| Formula | Space group | Case | Method | Remark | Ionization energy [eV] |
|---|---|---|---|---|---|
| TlMoOI4 | C2 | atomically thin sheet, 3-layer stack | TASK | not the ground state | 5.66 |
| ordered Mg0.5Hg0.5S (1 1 0) | Pmc21 | 10.6 Å slab | PBEsol+D3 | - | 6.14 |
| H2Cd2O3 | - | atomically thin sheet | DFT-r2SCAN | - | 4.02 |
| FeLiCs2Cl6 (1 1 0) | Fm-3m | 10.6 Å slab | DFT-r2SCAN | not the ground state | 6.70 |
| PtSe2 | - | sheet | DFT-PBEsol | - | 5.69 |
| ordered Hg0.75Zn0.25S (0 1 0) | Cm | 10.1 Å slab | DFT-r2SCAN | - | 5.89 |
| CoCaF4 (0 0 1) | I41/a | 8.2 Å slab | r²SCAN+rVV10 | - | 5.79 |
| SrPo | Fm-3m | (001) surface, 13.5 Å film | DFT-HSE06 | - | 4.82 |
| YHSe2 | P21/m | atomically thin sheet, 2-layer stack | HSE06+D3 | - | 6.57 |
| BaOsCoO6 | P312 | (11-20) surface, 10.2 Å film | DFT-PBEsol | - | 5.40 |
| SrGeF | - | thin (11-20)-oriented layer, film thickness ~8 Å, plane indexed on the ordered lattice, Sn replacing the outermost Ge atoms | DFT-HSE06 | - | 3.75 |
| LiErS2 | R-3m | (11-20) surface, 3.9 Å film | DFT-HSE06 | doubtful: this k-mesh is coarse for a metal | 6.18 |